Compound & Symmetry & Method & Result \\
\hline
Sr10Cu5W4MoO30 & I4/m & r2SCAN & in-plane electron effective mass m*$_{ab}$ 1.0 mₑ \\
C$_{5}$H$_{12}$MnN$_{2}$O$_{9}$ & P$\bar{1}$, No. 2 & r2SCAN+U+rVV10 & m$_{e}$* at 25° from the (010) plane normal 5.0 mₑ; m$_{e}$* at 9° from a 8.0 mₑ; m$_{e}$* at 7° from the ab-plane normal 27 mₑ \\